TiNb₂Ga (space group P4₂/mmc) by optB88-vdW -> density of states within about 0.2 eV of the Fermi level 1.369 states/eV per atom
Cd3Zn3SeOTe4 (space group Cm) by TASK (remark: doubtful: the gap is so narrow that the bands may be crossed or inverted) -> computed band gap 0.13 eV
Ba₃Mg₂Cu₂As₄ (space group P3̄m1) by r2SCAN meta-GGA (remark: without LO-TO splitting) -> highest zone-center phonon frequency 290 cm⁻¹
ordered Ta₀.₅Nb₀.₅As₀.₅P₀.₅ (space group Cm) by HSE06 hybrid DFT -> computed band gap 0.00 eV
Nb2Zn (space group P4/nmm) by r2SCAN meta-GGA -> lowest optical phonon at the zone centre (negative if imaginary) 58.44 cm⁻¹
ordered TaGe₀.₂₅Si₁.₇₅ (space group Pmm2), constrained to the W₄GeSi₇ lattice by r2SCAN meta-GGA -> resistivity at 300 K 8.4 μΩ cm
Ti2O (space group Pnnm) by PBEsol+DMFT -> largest lasting moment of a d shell in the paramagnet 0.107 μB, largest instantaneous moment of a d shell 1.582 μB, mass enhancement of the quasiparticles 1.213
Na2InSbI6 (space group R3) by DFT (PBEsol) -> formation energy -0.89 eV per atom